DFT results

1. Ir(MeCp)(chd) adsorbed on Ir(211) precovered with 7.7 NH per nm², 1.82 nm² cell, chd: 1,3-cyclohexadiene: r2SCAN+rVV10//rev-vdW-DF2 (remark: a rough estimate, and no saddle; the path's top lies elsewhere) energy required to push the molecule through the adsorbed layer, relative to the gas 0.36 eV
2. amorphous indium-zinc oxide (5:1 In:Zn), H atom (neighbours In at 1.81 Å (which has 5 O), In at 2.13 Å (5 O); nearest O at 2.38 and 2.55 Å) at interstitial H (charge -1; as H on metal; nearest metals In at 1.8 Å, In at 2.1 Å, In at 2.8 Å, In at 3.1 Å and In at 3.2 Å): r2SCAN meta-GGA (remark: such values missed their lab check, which had only other elements; a learned potential made the glass; usually not the lowest form at this charge) electric quadrupole coupling constant C_Q of the ²H nucleus 0.057 MHz, asymmetry parameter η of the electric field gradient tensor 0.14
3. hydroxylated α-cristobalite SiO₂(101) (single silanols, 4.9 OH/nm²), band of the C-C stretch of CH bonded to two C (mixed with the bend of CH bonded to two C; the 3rd highest in wavenumber of 4 such; one mode per cell) at the reacting site after the step O-H* + SiPh(OMe)3 → O-SiPh(OMe)2* + MeOH, cell area 1.6 nm²: r2SCAN+rVV10 (remark: the product may have lower forms) d_avg of the bonds involved in the stretching mode 1.399 Å, longitudinal Cartesian force constant between the bonded atoms 30.8 eV/Å², participation of the named motion in the band 54 %
4. alpha-germanium selenide, Er on the Ge site, using elemental reference phases for the atomic chemical potentials: r2SCAN+rVV10 with HSE06 band edges (remark: the guest's 4f shell is frozen; not checked against measurements) formation energy ΔE_f with the Fermi level at the center of the bandgap -3.53 eV, ground-state defect charge for E_F − E_V = E_g/2 1 e
5. Cu diffusion along the coincidence interface of Ru(0001) with two sheets of graphene, cell matching 13:16, misorientation 13.9°, strain on graphene -1%/-1%: rev-vdW-DF2 (remark: the same calculation in r2SCAN missed its lab check; an idealized interface) diffusion barrier of the Cu_RuV_Ru pair along [2-1-10] 2.07 eV, diffusion barrier of the Cu_RuV_Ru pair along [01-10] 2.07 eV
6. gaseous AlC12H31O2Si2, the monomer of Al2(C6H15OSi)4H2 (C6H15OSi has SMILES CC(C)(C)[Si](C)(C)[O-]), from the crystal with space group Pbcn, 4 formula units per primitive cell: rev-vdW-DF2 magnitude of the molecular dipole 0.48 D
7. amorphous In₂O₃ capped with amorphous HfO₂, O atom (bonded to 1 H at 0.97 Å and 2 In at 2.10 to 2.22 Å; bonded to the added H; 5.8 Å into the amorphous In2O3 from the interface) at an O vacancy with added 2 H (charge +4; 5.2 Å into the amorphous In2O3 from the interface) in a stack: HSE06 hybrid DFT (remark: one small model of the interface; includes a wider rearrangement of the stack; an unsure alignment; the passivant doesn't stay bonded at the defect) ground-state O partial charge from intrinsic atomic orbitals -0.75 e
8. hydroxylated m-HfO₂(001) with 7.6 bridging OH/nm², band of the antisymmetric Mo-O stretch of O bonded to two Hf and Mo (mixed with the skeletal bend at Hf bonded to seven O; skeletal bend at Mo bonded to five O; the higher in wavenumber of 2 such; one mode per cell) at the reacting site after the step O-H* + O-MoO2Cl* → (O)2MoO2* + HCl (earlier: MoO2Cl2 binds at O-H and loses Cl as HCl), cell area 1.1 nm²: GGA-PBEsol (remark: not checked against measurements; the product may have lower forms; less sure, as it couples to atoms that were held; rough, from few k-points) integrated IR absorption intensity per cell, summed over both in-plane polarisations 690 km/mol
9. bare Si(100), with buckled dimers (p(2×2)), reaction SiMe3(NHSiMe3) → SiMe3* + NHSiMe3* (dissociative adsorption), 1.18 nm² cell: r2SCAN+rVV10 (remark: its k-points omit Γ, so the gap may be too wide) slab HOMO energy vs. vacuum before reaction -5.35 eV, vacuum-referenced LUMO level of the slab prior to the reaction -4.90 eV
10. perovskite SrZrO3 with 1 Ga for Zr and 1 interstitial H in 8 formula units, lowest arrangement found, stress-free, space group P1: DD-PBE0 on r2SCAN+rVV10 geometries (remark: not checked against measurements) computed band-gap energy 5.77 eV
11. CH₃CH₂I* → C₂H₅* + I* on Ru(0001) with 1.9 chd per nm², 1.59 nm² cell, chd: 1,3-cyclohexadiene: RPBE//rev-vdW-DF2 (remark: not checked against measurements) reaction energy at infinite separation of the adsorbed species -1.18 eV
12. Os in P6₃/mmc, hexagonal, La diffusing by the vacancy mechanism, substitutional on the Os site, paired with V_Os: optB86b-vdW on r2SCAN geometries (remark: not checked against measurements; may not be converged with the cell's size) solute–vacancy binding enthalpy at 0 K (positive when the pair is bound) 2.46 eV
13. MgAl₂O₄ in Fd-3m, cubic, spinel structure, sheared along [11-2] on (111), with the other stress components free to relax: RPBE (remark: not checked against measurements; in r2SCAN an instability sets in before the peak) critical engineering shear strain at the stress peak 49 %
14. gas-phase abstraction Ti(CH3CH(CH3)O)4 + CH3 → Ti(CH3CH(CH3)O)3(CH3C(CH3)O) + CH4: transition-state theory with Eckart tunneling on PBE0-D3(BJ)//ωB97X-D3(BJ) (remark: not checked against measurements) log₁₀ of the rate coefficient in cm³ molecule⁻¹ s⁻¹ at 100 °C in the high-pressure limit -14.2, log₁₀ of the rate coefficient in cm³ molecule⁻¹ s⁻¹ at 200 °C in the high-pressure limit -13.9, log₁₀ of the rate coefficient in cm³ molecule⁻¹ s⁻¹ at 300 °C in the high-pressure limit -13.6, log₁₀ of the rate coefficient in cm³ molecule⁻¹ s⁻¹ at 400 °C in the high-pressure limit -13.4
15. wurtzite ZnO, Ag–N defect pair (AgZn–NO), charge +2, spin 1, about Cs symmetry, nucleus: Ag with 1 N at 2.13 Å and 2 O at 2.25 Å, part of the defect, 2.13 Å from the atom with the most spin: HSE06 hybrid DFT Voronoi atomic spin population ρ 0.138 electrons, s-orbital spin population in the atom's PAW sphere 0.010 electrons, site-projected net spin of p character (PAW sphere) 0.009 electrons, atomic d spin population ρ_d (PAW sphere) 0.067 electrons, N_f↑ − N_f↓ in the atom's PAW sphere 0.001 electrons
16. amorphous InGaZnO4 with 6.9 OH per nm², band of the rock of CH3 bonded to Sn (the higher in wavenumber of 2 such; 3 modes per cell) at the reacting site before the step O-SnMe3* + H2O → O-SnMe2(OH)* + CH4 (earlier: SnMe4 binds at O-H and loses Me as CH4), 1.2 nm² cell: GGA-PBEsol (remark: not checked against measurements; one small patch, and a learned potential made the glass; rough, from few k-points) integrated IR absorption intensity per cell, summed over both in-plane polarisations 200 km/mol